hexagonal MnPd (space group No. 187) / TPSS (remark: not the ground state; doubtful) / Fermi-surface average of vF: 6.276 10⁵ m/s
GeBiSbS4, sheet, +4% uniaxial strain in its plane, at right angles to a shortest lattice vector, other dimensions held / vdW-DF / calculated energy band gap: 0.0 eV
hexagonal TiSSe (space group No. 186) / PBE+D3(BJ) / ρ: 4.463 g/cm3 / mean nearest-neighbour distance: 2.468 angstrom / length of lattice vector a: 3.380 angstrom / unit-cell parameter c: 11.96 angstrom / average of the 6 shortest interatomic distances from the Ti site: 2.495 angstrom
rhombohedral Mg2Zn3O5 (space group No. 160), ε_[0001] = -1%, uniaxial / DFT-PBE / direction-averaged hole mass mh (harmonic mean): 0.823 m_0 / strain energy: 0.806 meV per atom / stress along the uniaxial loading direction (positive for tension): -1.735 GPa